Calculated properties

Within r2SCAN, ScMg (space group Pm-3m) (on the lattice of ScAg) is found to have a B0 of 88 GPa.
Ba2TeS (space group P4/mmm) was studied in r²SCAN+D3(BJ), where its volume per atom equals 38.3 Å³ per atom.